crystal  space group  system  method  remark  E_form [eV]
tetragonal Ti2Nb2CN3  P4/mmm, no. 123  neutral Nb-on-Ti antisite (Nb_Ti) (next to 6 N), 32-atom supercell, referenced to the pure elements  HSE06  doubtful: it includes the strain energy of another functional's geometry  1.41
rhombohedral Ag3Mn3VSe8  R-3m, no. 166  neutral vacant Se site (Va_Se) (6-fold site), 30-atom supercell, referenced to the pure elements  PET-OMat-S (machine-learned potential)  -  1.35
trigonal Ca3LaPt8  P3m1, no. 156  neutral vacant Ca site (Va_Ca) (next to 4 Ca and 12 Pt), 36-atom supercell, referenced to the pure elements  r2SCAN  -  2.29
AuCu3-type UAl3  -  neutral H in an interstitial position (H_i), uranium-rich, 32 atoms/cell  HSE06  doubtful: it includes the strain energy of another functional's geometry  0.24
orthorhombic TaRuPtPd  Pmmm, no. 47  neutral vacant Ta site (Va_Ta), 32-atom supercell, referenced to the pure elements  HSE06  doubtful: it includes the strain energy of another functional's geometry  4.41
trigonal PtTiNb2S8  P3m1, no. 156  neutral O in an interstitial position (O_i), 36-atom supercell, referenced to the pure elements  r2SCAN  doubtful: it includes the strain energy of another functional's geometry  -0.20
orthorhombic InPb2I5  Fmmm, no. 69  neutral vacant Pb site (Va_Pb) (site 2 of 2), 32-atom supercell, referenced to the pure elements  HSE06  doubtful: it includes the strain energy of another functional's geometry  3.22
trigonal Sn5Ge3Si4  P3m1, no. 156  neutral Ge-on-Si antisite (Ge_Si) (site 1 of 4), 36-atom supercell, referenced to the pure elements  HSE06  doubtful: it includes the strain energy of another functional's geometry  -0.14
tetragonal CsNa2SbSe4  I-42m, no. 121  neutral vacant Cs site (Va_Cs), 32-atom supercell, referenced to the pure elements  PBEsol  -  3.94
orthorhombic FeAl2  Fddd, no. 70  neutral vacant Al site (Va_Al), iron-rich, 48 atoms/cell  PBEsol  -  2.24
trigonal Ga9NAs8  P31m, no. 157  neutral vacant As site (Va_As) (site 1 of 3), 36-atom supercell, referenced to the pure elements  PBEsol  -  2.65
tetragonal Sr2Cu4GaSn3  P-4m2, no. 115  neutral Ga-on-Sn antisite (Ga_Sn) (4-fold site), 30-atom supercell, referenced to the pure elements  optB88-vdW  doubtful: it includes the strain energy of another functional's geometry  -0.31
monoclinic Ga3AlP2As2  Pm, no. 6  neutral vacant Ga site (Va_Ga) (site 1 of 3), 32-atom supercell, referenced to the pure elements  LDA  doubtful: it includes the strain energy of another functional's geometry  4.36
monoclinic Ga6PAs5  C2, no. 5  neutral vacant As site (Va_As) (site 3 of 3), 36-atom supercell, referenced to the pure elements  PBEsol  -  3.23
orthorhombic Ta2NbW3  Cmmm, no. 65  neutral W-on-Ta antisite (W_Ta) (site 2 of 3), 36-atom supercell, referenced to the pure elements  r²SCAN+SOC  doubtful: it includes the strain energy of another functional's geometry  -0.08
tetragonal Ba4SrCa3  P4/mmm, no. 123  neutral vacant Ba site (Va_Ba), 32-atom supercell, referenced to the pure elements  PBEsol  -  1.18
orthorhombic Ca5Cu2In  Fmmm, no. 69  neutral In-on-Ca antisite (In_Ca) (14-fold site), 32-atom supercell, referenced to the pure elements  PBEsol  -  -0.33
tetragonal Ti2RhPtCu2Al2  P-4m2, no. 115  neutral Rh-on-Al antisite (Rh_Al), 32-atom supercell, referenced to the pure elements  r²SCAN+SOC  doubtful: it includes the strain energy of another functional's geometry  1.36
IrPt2CuAl8  C222  neutral Cu-on-Pt antisite (next to 8 Al and 2 Ir), 36-atom cell, from the pure elements  LDA  doubtful: it includes the strain energy of another functional's geometry  1.29
Cs4TlBi3  Pmm2  neutral Tl-on-Bi antisite (site 2 of 3), 32-atom cell, from the pure elements  PBEsol  -  1.08
Hf2RhAl3  R-3m  neutral Al vacancy, 24-atom cell, from the pure elements  PBEsol  -  2.66
trigonal WMo2S3Se3  P3m1, no. 156  neutral S-on-Mo antisite (S_Mo) (next to 3 S and 3 Se), 36-atom supercell, referenced to the pure elements  PET-OMat-S+D3(BJ) (machine-learned potential)  -  5.22
Zr2RuGa8  P4/mmm  neutral Ru-on-Zr antisite, 44-atom cell, from the pure elements  r2SCAN  -  2.88
rhombohedral ScGeSbSe4  R3m, no. 160  neutral vacant Se site (Va_Se) (next to 3 Ge), 28-atom supercell, referenced to the pure elements  r²SCAN+rVV10  -  2.78